* HfO2 (polar orthorhombic Pca2₁) doped with Cr on 18.8% of the cation sublattice and charge-balanced by vacancies on 4.69% of O sites, fully relaxed, one Hf26Cr6O61 special quasirandom structure (SQS), single-domain, x_1 along the long axis and x_3 along P, with P referenced to fluorite: HSE06 hybrid DFT (remark: not checked against measurements) piezoelectric stress coefficient e33 -1.89 C/m2, piezoelectric stress coefficient e31 -1.46 C/m2, piezoelectric stress coefficient e32 -1.00 C/m2, piezoelectric stress coefficient e15 -0.31 C/m2, piezoelectric stress coefficient e24 0.31 C/m2
* the gas-phase dissociative ionization e⁻ + Al(SiMe3)Cl2 → AlCl2 + SiMe3⁺ + 2 e⁻: CCSD(T)//ωB97X-D3(BJ) (remark: not checked against measurements) 0 K thermochemical threshold energy 9.39 eV
* amorphous Al2O3 with 7.2 OH groups/nm², F atom (bonded to Si; F-Si 1.69 Å; one of 3 alike) of intact adsorbed SiF4, coverage 0.90 × 10¹⁴ cm⁻²: r2SCAN ΔSCF on r2SCAN+rVV10 geometries (remark: its lab check passed, but had no case like this; one small patch, and a learned potential made the glass; the surface is metastable, as it has a lower form; a bond of the surface opens) F 1s binding energy (referenced to the vacuum level of the adsorbate-free surface, calibrated to one measured line) 691.16 eV
* gas-phase ion-pair formation e⁻ + Ru(CO)3(thf) → Ru(CO)2(thf)⁻ + CO⁺ + e⁻, thf: tetrahydrofuran: PBE0-D3(BJ)//ωB97X-D3(BJ) (remark: not checked against measurements) 0 K thermochemical threshold energy 15.12 eV